DFT results

## monoclinic Ge$_{5}$Te$_{6}$ [C2/m], $\mathrm{V_{Ge}}^{0}$ (site 1 of 3), supercell of 33 atoms, under germanium-rich conditions
DFT-LDA results
remark: doubtful: it includes the strain energy of another functional's geometry
formation energy E$_{f}$: 1.34 eV

## tetragonal Ta$_{12}$OsRu$_{3}$ [I4/mmm]
PET-OMat-S (machine-learned potential) results
isotropic aggregate V$_{S}$: 2.329 km/s
Θ$_{D}$ (elastic): 301.6 K

## trigonal Mo$_{2}$VSnS$_{8}$ [P3m1]
PBEsol+DMFT results
max. long-lived d moment (PM state): 0.564 μ_B
maximum instantaneous local moment of a d shell: 1.836 μ_B

## Fe$_{2}$CuAl$_{3}$, thin film exposing the (110) face, roughly 8 Å in thickness, outermost Cu sites occupied by Au
GGA-PBEsol results
net magnetic moment μ: 0.33 μB per atom

## TiNb, thin film exposing the (110) face, roughly 14 angstroms thick
r²SCAN results
electronic DOS in a window of about ±0.2 eV centered on the Fermi energy: 1.661 states/eV per atom

## MgWRh2 [P4/mmm], Ta substituting for W, 1 in 8
DFT-LDA results
remark: doubtful: it includes the strain energy of another functional's geometry
energy of substitution: -0.79 eV

## SnCuAg2Se4 [I-42m]
r²SCAN results
electronic DOS in a window of about ±0.4 eV centered on the Fermi energy: 0.500 states/eV per atom

## rhombohedral TaNb$_{2}$WC$_{3}$ [R3m]
GGA-PBEsol results
electronic DOS in a window of about ±0.4 eV centered on the Fermi energy: 0.433 states/eV per atom

## tetragonal Hf$_{4}$ZrCu [P4/mmm], (110) slab, film 8.8 angstroms in thickness
r²SCAN results
⟨d$_{NN}$⟩: 2.843 Å
extent of the slab's atomic coordinates along the surface normal: 6.875 Å
shortest interatomic distance: 2.677 Å

## tetragonal Pt$_{5}$InBi [P4/mmm], $\mathrm{Cd_{Bi}}$, substitution level 1/4
optB88-vdW results
remark: doubtful: it includes the strain energy of another functional's geometry
energy of substitution: -0.39 eV

## monoclinic ZrTiAu$_{6}$ [C2/m], $\mathrm{Hf_{Zr}}$, substitution level 1/4
r2SCAN+SOC results
remark: doubtful: it includes the strain energy of another functional's geometry
energy of substitution: 0.17 eV

## monoclinic Na$_{2}$CN$_{2}$ [C2/m], (010) slab, film 4.9 angstroms in thickness
N12 results
VBM depth below vacuum: 4.03 eV

## tetragonal Ag$_{4}$Sn [I4/m]
HISS results
electronic DOS in a window of about ±0.4 eV centered on the Fermi energy: 0.223 states/eV per atom

## cubic Rb$_{2}$KCoH$_{6}$ [Fm$\bar{3}$m], $\mathrm{Cs_{Rb}}$, substitution level 1/8
GGA-PBEsol results
energy of substitution: 0.05 eV

## monoclinic AcHO$_{2}$ [P2$_{1}$/m], (100) slab, film 13.0 angstroms in thickness
HSE results
VBM depth below vacuum: 5.29 eV

## orthorhombic Ba2SiO4 [Pnma], Sc substituting for Ba (20-fold site), 1 in 8
r²SCAN results
remark: doubtful: two programs disagree under PBEsol
largest single-site spin moment (m$_{max}$): 0.537 μ_B

## orthorhombic Cd$_{3}$Zn$_{2}$Se$_{2}$Te$_{3}$ [Imm2], (010) slab, film 8.7 angstroms in thickness
GGA-PBEsol results
theoretical electronic band gap: 1.19 eV

## orthorhombic Zr$_{5}$Si$_{3}$ [Fmmm], $\mathrm{W_{Zr}}$ (14-fold site), substitution level 1/20
GGA-PBEsol results
energy of substitution: 0.53 eV

## TbGa2 [P6/mmm], (11-20) surface, 8.4 Å film
GGA-PBEsol results
net magnetic moment μ: 2.01 μB per atom

## cubic TaMn$_{2}$Ge [Fm$\bar{3}$m], (110) slab, film 6.2 angstroms in thickness
r²SCAN results
theoretical electronic band gap: 0.00 eV

## Hf2TaNb3W2Si4 [Pm]
r²SCAN results
average distance from Ta to its 15 nearest neighbors: 3.029 Å
average distance from Nb to its 15 nearest neighbors: 3.030 Å

## orthorhombic AgHg$_{2}$BS$_{4}$ [Pmn2$_{1}$], $\mathrm{Tl_{Hg}}$, substitution level 1/8
SCAN+rVV10 results
theoretical largest gap near E$_{F}$: 0.291 eV
theoretical E$_{gap}$ (HOMO-LUMO): 0.000 eV

## NiCu [P63/mmc]
DFT-LDA results
theoretical electronic band gap: 0.00 eV

## orthorhombic MgVO$_{3}$ [Cmcm]
HSEsol results
remark: doubtful
theoretical largest gap near E$_{F}$: 3.917 eV

## mitrofanovite Pt$_{3}$Te$_{4}$, (11$\bar{2}$0) slab, film 6.0 angstroms in thickness
r²SCAN results
workfunction: 4.79 eV

## orthorhombic Ta$_{2}$Ni$_{5}$ [Ibam], (110) slab, film 11.0 angstroms in thickness
GGA-PBEsol results
electronic DOS in a window of about ±0.2 eV centered on the Fermi energy: 0.723 states/eV per atom

## triclinic In$_{4}$Al$_{5}$Ga$_{3}$P$_{6}$As$_{6}$ [P1]
PET-OMAD-S+D3(BJ) (machine-learned potential) results
Voigt–Reuss–Hill shear modulus: 33.52 GPa
Young's modulus (Voigt–Reuss–Hill average): 87.23 GPa
ω$_{max}$(Γ) of the simulation cell: 423.7 1/cm
energy of mixing ΔE$_{mix}$ (reference states: In$_{2}$Ga$_{4}$P$_{3}$As$_{3}$ and In$_{2}$Al$_{4}$P$_{3}$As$_{3}$, both in space group P1): 2.872 meV/atom
ν (Hill average): 0.301
empirical Vickers hardness estimate: 5.062 GPa

## R-phase BiFeO$_{3}$, $\mathrm{Ta_{Bi}}$, substitution level 1/8
r²SCAN results
remark: doubtful
energy of substitution: -3.05 eV

## tetragonal Cs$_{2}$NaNbOF$_{5}$ [I4mm], $\mathrm{V_{F}}^{0}$ (next to 1 Na and 1 Nb), 30-atom supercell
r2SCAN+SOC results
remark: doubtful: the average over energy may be far from the value at the Fermi level itself, and can even change the other way
electronic DOS in a window of about ±0.4 eV centered on the Fermi energy: 0.313 states/eV per atom

## trigonal K$_{2}$PdNiH$_{6}$ [P$\bar{3}$m1], $\mathrm{Cu_{Ni}}$, substitution level 1/6
r²SCAN results
a-axis lattice constant: 5.627 Å
lattice constant c: 4.962 Å
average bond length at the dopant site (6 nearest neighbors): 1.771 Å
per-atom volume change ΔV/V$_{0}$: 0.321 %

## trigonal TiMo$_{3}$Se$_{2}$Te$_{6}$ [P3m1], $\mathrm{Sb_{Mo}}$ (site 2 of 3), 11.1% Sb doping
DFT-LDA results
electronic DOS in a window of about ±0.4 eV centered on the Fermi energy: 0.455 states/eV per atom

## trigonal Cd$_{5}$Zn$_{3}$S$_{8}$ [P3m1], $\mathrm{V_{Zn}}^{0}$ (site 2 of 3), 48-atom supercell, elemental reference states
PET-OMAD-S (machine-learned potential) results
formation energy E$_{f}$: 3.99 eV